First-principles data

According to r²SCAN+rVV10, U3CdRb2S8 (R3m, no. 160) has a ⟨V_Bader⟩(Rb) of 29.3 Å^3, a ⟨V_Bader⟩(Cd) of 18.0 Å^3, a ⟨V_Bader⟩(U) of 19.6 Å^3 and a ⟨V_Bader⟩(S) of 33.2 Å^3.
According to r²SCAN+rVV10, K3Bi3PuS8 (R-3m) has an electron DOS effective mass of 6.3 m_0, an effective density of states in the conduction band at 300 K of 4e+20 per cm³, a ΔE to next CB (same spin) of 0.16 eV, an effective hole mass of 4.6 m_0, a hole DOS effective mass of 7.7 m_0 and a NV (300 K) of 5.3e+20 per cm³.
At the r2SCAN level, LaSr2SbO6 (R-3, no. 148) shows an electron effective mass in the ab plane of 0.47 m_0 and a me* along c of 0.46 m_0.
At the r2SCAN level, Zn5Ba (Pnma, no. 62) shows a ħω_p of 3.34 eV, an rms band velocity at the Fermi level of 4.52 ×10⁵ m/s, a ρλ of 21.6 ×10⁻¹⁶ Ω m², a minimum plasma energy ħω_p of 3.08 eV, a maximum plasma frequency of 3.79 eV and a resistivity–mean free path product along the best axis of 16.8 ×10⁻¹⁶ Ω m².
At the r2SCAN level, HfZr3Rh2 (P4mm) shows an intensity reflection coefficient at 450 nm of 54 %, an intensity reflection coefficient at 550 nm of 59 %, an intensity reflection coefficient at 633 nm of 58 % and an intensity reflection coefficient at 650 nm of 58 %.
At the r²SCAN+U level, NpLiClF4 (C2/m, no. 12) shows a ⟨V_Bader⟩(Li) of 3.1 Å^3, a ⟨V_Bader⟩(Np) of 16.1 Å^3, a ⟨V_Bader⟩(Cl) of 31.4 Å^3 and a ⟨V_Bader⟩(F) of 16.1 Å^3.
At the r²SCAN+rVV10 shifted to the HSE06 gap level, CrLaTe3 (Pnma, no. 62) shows a refractive index n along [100] at λ = 589 nm of 3.76, a refractive index for 589 nm light polarised parallel to the b-axis of 3.53 and a refractive index at 589 nm for light polarized along c of 3.75.
At the r2SCAN level, Mo2CrSi6 (C222) shows an electron effective mass of 0.63 m_0.